Task: estimate the PBEsol result for tetragonal Rb₂TiCl₅ in P4/mmm, No. 123.
Answer: density of electronic states g(E) within roughly 0.2 eV on either side of the Fermi level 0.314 states/eV per atom, spin polarization near E_F 100 % and largest atomic spin magnetic moment 0.733 μB

Q: What does rMGGAC give for CdPI in Cmcm?
A: The density of electronic states g(E) within roughly 0.2 eV on either side of the Fermi level is 0.167 states/eV per atom.

Q: What does optB86b-vdW give for AlMoN2 in P-3m1?
A: The density of electronic states g(E) within roughly 0.2 eV on either side of the Fermi level is 0.292 states/eV per atom and the mean carrier speed at the Fermi energy is 6.119 10⁵ m/s.

Task: estimate the PBEsol result for trigonal Co₃Zn₂Si in P-3m1, No. 164.
Answer: density of electronic states g(E) within roughly 0.2 eV on either side of the Fermi level 0.397 states/eV per atom

Task: estimate the WC result for TaPd2Ni in I4/mmm.
Answer: density of electronic states g(E) within roughly 0.2 eV on either side of the Fermi level 0.388 states/eV per atom and mean carrier speed at the Fermi energy 4.657 10⁵ m/s

Task: estimate the r2SCAN result for LuCuBi2 in P4/nmm.
Answer: density of electronic states g(E) within roughly 0.2 eV on either side of the Fermi level 0.311 states/eV per atom

Q: What does PBEsol give for orthorhombic TaCoNi₂ in Amm2, No. 38 (biaxially strained by -1.5% in the (001) plane)?
A: The density of electronic states g(E) within roughly 0.2 eV on either side of the Fermi level is 0.385 states/eV per atom, the ΔE vs. the undeformed cell is 7.997 meV per atom and the average in-plane stress (tensile positive) is -7.384 GPa.

Task: estimate the MS0 result for trigonal NbMoSnC in P-3m1, No. 164.
Answer: density of electronic states g(E) within roughly 0.2 eV on either side of the Fermi level 0.531 states/eV per atom

Task: estimate the r2SCAN+D3(BJ) result for trigonal In₂CAt₂ in P-3m1, No. 164.
Answer: density of electronic states g(E) within roughly 0.2 eV on either side of the Fermi level 0.310 states/eV per atom

Q: What does PBEsol give for monoclinic W₂Hf₂C₃ in C2/m, No. 12?
A: The density of electronic states g(E) within roughly 0.2 eV on either side of the Fermi level is 0.405 states/eV per atom.

Task: estimate the HSE06 result for tetragonal YNiO₂ in P4/mmm, No. 123 (fixed LaNiO₂ cell).
Answer: density of electronic states g(E) within roughly 0.2 eV on either side of the Fermi level 0.059 states/eV per atom and spin polarization near E_F 69.06 %

Q: What does TM give for hexagonal Y₃PdNiCuGa₃ in P-6, No. 174?
A: The density of electronic states g(E) within roughly 0.2 eV on either side of the Fermi level is 0.720 states/eV per atom.